First-principles data

formula	space group	system	functional	remark	result
OsTiP	P-62m, #189	-1% (10-10) biaxial strain	rSCAN	doubtful: the average over energy may be far from the value at the Fermi level itself, and can even change the other way	electronic DOS in a window of about ±0.2 eV centered on the Fermi energy 0.658 states/eV per atom
ReSnSe₄	P2/m, #10	-	LDA (VWN)	-	electronic DOS in a window of about ±0.2 eV centered on the Fermi energy 0.774 states/eV per atom; spin polarisation of the electronic states near the Fermi level 11.65 %; largest atomic spin magnetic moment 0.301 Bohr magnetons
ordered Sn₀.₅Ge₀.₁₂₅Si₀.₃₇₅	Pm, #6	-	PBE+D3(BJ)	-	electronic DOS in a window of about ±0.2 eV centered on the Fermi energy 0.077 states/eV per atom
WZrC₂	P-6m2, #187	+2% (0001) biaxial strain	r2SCAN	-	electronic DOS in a window of about ±0.2 eV centered on the Fermi energy 0.577 states/eV per atom; average vF 2.949 10⁵ m/s; ΔE vs. the undeformed cell 17.58 meV per atom; average in-plane stress (tensile positive) 11.37 GPa